Simulation summary

PBE0 run on Cs2PuCl6 in P-3m1, +1.6% biaxial strain in the (11-20) plane finished: theoretical band gap = 3.84 eV
LDA run on HgZn2Te3 in P3m1 (remark: doubtful: the gap is so narrow that the bands may be crossed or inverted) finished: theoretical band gap = 0.05 eV
HSE06 run on CsCl-type RhIn in Pm-3m, (110) in-plane biaxial strain of +1.6%, no out-of-plane cell relaxation finished: theoretical band gap = 0.00 eV
HSE06 run on NbPd2Al in P4/mmm, under an applied pressure of 8 GPa finished: theoretical band gap = 0.00 eV